First-principles data

crystal; symmetry; system; functional; remark; result
substitutional Pd at the Zr site 1.1 Å below the Si-terminated ZrSi2(021) surface; -; setting with b > a > c; RPBE on rescaled rev-vdW-DF2 geometries; the same calculation in rev-vdW-DF2 missed its lab check on pure metals; "reaction energy ΔE for host + Pd(s) → Pd-substituted host + Zr(s) 1.60 eV; solute segregation energy (zero at the corresponding site 4.6 Å deep, negative where this site is more stable) -1.16 eV"
beta-carborundum; -; molybdenum-on-silicon substitution, 3C polytype, charge +1, spin 1/2, about D2d symmetry, nucleus: C with 4 Si at 1.87 to 1.89 Å, 4.77 Å from the atom with the most spin, mean of 8 alike; DD-PBE0 on HSE06 geometries; -; "isotropic ¹³C hyperfine coupling constant 2.96 MHz; axial component b of the carbon-13 hyperfine tensor (A∥ = a + 2b) 0.39 MHz; net unpaired spin inside the atomic Voronoi polyhedron 0.003 electrons"
reaction AlH3(N(CH3)3)* → AlH3* + N(CH3)3* on Al-terminated RuAl(100) precovered with 1.9 PF3 per nm²; -; cell cross-section 1.07 nm^2; r2SCAN+rVV10//rev-vdW-DF2; "the same calculation in rev-vdW-DF2 missed its lab check on clean surfaces' barriers; only an estimate, as no saddle converged; a reactant or product has no intact minimum"; "transition-state energy relative to the gas-phase reactant -1.34 eV; ΔE_TS relative to the clean surface (gas-phase reference for both) 0.10 eV"
sixfold-coordinated site on the α-AlF3 (01-12) surface; -; reaction Al* + 3 F* + 2 NH3(g) → Al vacancy + AlF3(NH3)2(g) at a top Al atom (originally bonded to 6 F), 1.92 nm^2 surface supercell; RPBE//r2SCAN+rVV10; not checked against measurements; energy change of the overall reaction per etched atom 1.21 eV
α-cristobalite SiO2(101) with single silanols (one OH per surface Si) at 4.9 per nm²; -; "reaction O-Cu(hfac)* + H2 → O-CuH* + Hhfac (co-reactant's ligand exchange; following O-H* + Cu(hfac)2 → O-Cu(hfac)* + Hhfac; the grafted Cu is bonded to one O of the surface), periodic surface cell, 1.63 nm²"; r2SCAN+rVV10; -; d(Cu-H) of the new bond, product 1.48 Å
cubic yttrium(III) oxide; Ia-3; fluorine-calcium pair (F_O–Ca_Y), charge +1, spin 1/2, on the Y site with 6 O at a mean 2.28 Å, about C1 symmetry, nucleus: Y with 6 O at 2.22 to 2.31 Å, 2.31 Å from the atom with the most spin; HSE; the isotropic part lacks core polarization; "⁸⁹Y Fermi contact coupling a_iso 7.38 MHz; anisotropic ⁸⁹Y hyperfine parameter b (A∥ = a + 2b) -0.24 MHz"
Mo3Al; Pm-3n; Au migration by the vacancy mechanism, on Mo's site, paired with a vacancy of Mo; r²SCAN; -; "Q_B(Au, TS) from Bader charge analysis -1.57 e; magnetic moment of Au at the transition state 0 μB; transition-state relaxation volume 2.0 Å^3; closest Au-Mo contact in the saddle-point configuration 2.63 Å; closest Au-Al contact in the saddle-point configuration 2.63 Å"
gas-phase metathesis reaction Ir(C5HF6O2)(CO)2 + Al(CH3)3 ⟶ Ir(CH3)(CO)2 + Al(C5HF6O2)(CH3)2; -; hfac: hexafluoroacetylacetonate; transition-state theory with Eckart tunneling on PBE0-D3(BJ)//ωB97X-D3(BJ); "not checked against measurements; overstated, as the saddle lies below the reactants; the pair may be trapped as a complex"; "log₁₀ of the second-order rate constant (cm³ molecule⁻¹ s⁻¹) in the infinite-pressure limit at 100 °C -18.1; log₁₀ of the second-order rate constant (cm³ molecule⁻¹ s⁻¹) in the infinite-pressure limit at 200 °C -17.6; log₁₀ of the second-order rate constant (cm³ molecule⁻¹ s⁻¹) in the infinite-pressure limit at 300 °C -17.2; log₁₀ of the second-order rate constant (cm³ molecule⁻¹ s⁻¹) in the infinite-pressure limit at 400 °C -16.9"
decomposition of surface-bound RhCl(CO)2 to surface-bound Rh(CO)2 and Cl on Rh(111) with 11.9 coadsorbed Al atoms per nm²; -; cell cross-section 1.01 nm^2; harmonic transition-state theory on RPBE//rev-vdW-DF2; "a bond is so stretched that an adsorbate may be little more than its pieces; an adsorbed state may be short-lived; it may split as it lands; the search may have missed a lower arrangement of the layer; may be too fast, as any rise to the separated fragments isn't counted"; "log10 of the forward rate coefficient in s⁻¹ at 200 °C 12.5; log10 of the forward rate coefficient in s⁻¹ at 300 °C 12.5; log10 of the forward rate coefficient in s⁻¹ at 400 °C 12.5"
a single Os adatom on Ni(100); -; -; transition-state theory on RPBE; "the same calculation in r2SCAN+rVV10 missed its lab check on barriers; the prefactor is assumed, and may be tenfold off"; "single-path rate of place exchange between adatom and surface atom at 25 °C 0.0016 s⁻¹; single-path rate of place exchange between adatom and surface atom at 100 °C 1.8 s⁻¹; single-path rate of place exchange between adatom and surface atom at 250 °C 5600 s⁻¹; single-path rate of place exchange between adatom and surface atom at 400 °C 470000 s⁻¹"
polar orthorhombic ZrO2 (space group Pca2_1) with 6.25% of the cations replaced by Mg and 12.5% by Ta; -; zero stress, one Zr26Ta4Mg2O64 SQS supercell, coherent switching, oxygen moving across the cation planes, Pbcm pathway; GGA-PBEsol; "the same calculation in r2SCAN+rVV10 missed its lab check; real films switch at far lower fields"; "intrinsic E_c from the steepest slope of the path (forward) 14.9 MV/cm; intrinsic coercive field from max. dE/dP along the path, backward switching 16.3 MV/cm"
AuAl2 (purple gold); Fm-3m; indium-on-aluminum substitution; PBEsol on r2SCAN geometries; not checked against measurements; In impurity formation energy, referenced to bulk In and bulk Al 0.62 eV
sodium in place of an ruthenium atom in amorphous Ru50Ti50; -; average over sites; RPBE on r2SCAN geometries; "not checked against measurements; a learned potential made the glass"; substitution energy with bulk Na and bulk Ru as reference states 2.70 eV
F/a-HfO2 at 6.7 F atoms nm⁻²; -; C atom (bonded to 3 H and O) of intact adsorbed MeOH, at a coverage of 0.84/nm²; HSE06 ΔSCF on r2SCAN+rVV10 geometries; "its lab check passed, but had no case like this; one small patch, and a learned potential made the glass; the surface is metastable, as it has a lower form; a bond of the surface opens"; BE(C 1s) relative to E_vac of the surface prior to adsorption (single-line experimental calibration) 292.73 eV
gas-phase oxidative-addition pathway from RhH(CO)3 + SiHCl3 to RhH2(SiCl3)(CO)3; -; -; ωB97X-D3(BJ); -; "ΔS of reaction at 1 bar and 298 K -175.7 J/(mol K); ZPE correction to ΔH_rxn 4.8 kJ mol⁻¹"
amorphous phase of In-Ga-Zn-O with 1:3:6 cation stoichiometry; -; O atom (neighbours Zn at 1.85 Å (which has 3 O), Zn at 2.03 Å (4 O), Zn at 2.07 Å (4 O), In at 2.18 Å (5 O)), defect-free, melt-quenched sample 8, broadened by 1 eV, energy scale aligned to the experimental peak of ZnO; LAK with a full core hole on r2SCAN geometries; "not checked against measurements; a learned potential made the glass"; "oxygen K-edge photoabsorption cross section at peak 1 of 4 0.75 Mb; O K-edge XANES peak height (absolute cross section, 2nd of 4 peaks) 0.88 Mb; oxygen K-edge X-ray absorption cross section at peak 3 of 4 0.78 Mb; O K-edge XAS peak cross-section (peak 4 of 4) 0.41 Mb"